Computed values

Task: estimate the DFT-LDA result for TeSe11 [C2] (remark: doubtful: it includes the strain energy of another functional's geometry).
Answer: ΔHf 0.05 eV per atom

Q: What does GGA-PBE give for RhCo [R-3m]?
A: The electronic DOS in a window of about ±0.2 eV centered on the Fermi energy is 1.494 states/eV per atom, the average Fermi velocity is 3.481 10⁵ m/s, the spin polarization around the Fermi energy is -31.13 % and the largest local magnetic moment (spin contribution) is 1.864 μ_B.

Q: What does PET-OMat-S (machine-learned potential) give for a neutral C interstitial in Si5C3 [P-43m] (32-atom cell, C-rich growth conditions)?
A: The ΔEf is 1.66 eV.

Task: estimate the GGA-PBE result for a two-dimensional crystal of ordered W0.25Mo0.75S2 [Pm] (layer count 1).
Answer: EA 3.98 eV

Task: estimate the r²SCAN result for a neutral Ta interstitial in TaPbS2 [P63/mmc] (relative to the pure elements, supercell of 32 atoms) (remark: doubtful: it includes the strain energy of another functional's geometry).
Answer: ΔEf 2.60 eV

Q: What does DFT-LDA give for a Si atom occupying an Al lattice site (site 2 of 4) in InAl4As4Sb [Imm2] (substituted fraction x = 1/12)?
A: The ΔE_sub is 1.55 eV.

Task: estimate the SevenNet-0 (machine-learned potential) result for GeSi2O6 [C2].
Answer: volume 13.7 Å³ per atom

Task: estimate the GGA-PBEsol result for the (0001) surface plane of InGaO3 [R-3] (thickness t = 9.4 Å).
Answer: calculated band gap Eg 1.91 eV
Measurements on bulk InGaO3 (β-Ga2O3 type, C2/m) find a band gap of 3.3 eV (approximate).